## orthorhombic germanium(IV) sulfide [Fdd2, #43]
r2SCAN and r2SCAN+rVV10 results
highest longitudinal-optic (LO) polar mode frequency: 442 cm-1

## tetragonal Ba₄PdP₂ [I4̄2d, #122]
r2SCAN and r2SCAN+rVV10 results
highest longitudinal-optic (LO) polar mode frequency: 252 cm-1

## orthorhombic titanium trisulphide (TiS₃) [Cmcm, #63]
r2SCAN and r2SCAN+rVV10 results
highest longitudinal-optic (LO) polar mode frequency: 565 cm-1

## tetragonal CoGa₂Se₄ [I4̄, #82]
r2SCAN and PBEsol+U results
highest longitudinal-optic (LO) polar mode frequency: 268 cm-1